indium(III) chloride, isolated sheet / DFT-LDA / mean in-plane stiffness (2D Young's modulus): 18.10 N/m
GaCl3, sheet / HSE / mean in-plane stiffness (2D Young's modulus): 30.94 N/m